## C8H12S4 (space group P-1), at 1 GPa
rVV10 results
direction-averaged hole mass m_h (harmonic mean): 2.093 m0

## Al2Se3S2 (space group Cm), -2% axial strain in the [010] direction
HSE06 results
remark: doubtful
direction-averaged hole mass m_h (harmonic mean): 0.978 m0

## C5H3Cl2HgI2P (space group C2/c)
rVV10 results
direction-averaged hole mass m_h (harmonic mean): 0.758 m0

## Li2Si3O7 (space group Pbcm), -0.8% axial strain in the [100] direction
r2SCAN+rVV10 results
remark: doubtful
direction-averaged hole mass m_h (harmonic mean): 4.900 m0

## UNi2P2O10 (space group P-1)
r2SCAN results
remark: doubtful
direction-averaged hole mass m_h (harmonic mean): 5.534 m0

## Ag2BaNb2O7 (space group I4/mmm)
LDA results
direction-averaged hole mass m_h (harmonic mean): 1.544 m0

## K2Ag3Br5 (space group C2/m)
WC results
remark: doubtful
direction-averaged hole mass m_h (harmonic mean): 1.732 m0

## Li2BeSi (space group F-43m)
PBEsol results
direction-averaged hole mass m_h (harmonic mean): 0.106 m0

## C8H16N2O8S2 (space group P-1), -0.5% axial strain in the [001] direction
r2SCAN+D3(BJ) results
remark: doubtful
direction-averaged hole mass m_h (harmonic mean): 6.833 m0

## SrMg2O3 (space group Immm)
AM05 results
direction-averaged hole mass m_h (harmonic mean): 0.865 m0

## YSc2InN4 (space group Cm)
SOGGA11 results
direction-averaged hole mass m_h (harmonic mean): 0.675 m0

## WO3 (space group P-421m), +1.5% biaxial strain in the (110) plane, other dimensions held
r2SCAN results
remark: doubtful
direction-averaged hole mass m_h (harmonic mean): 1.694 m0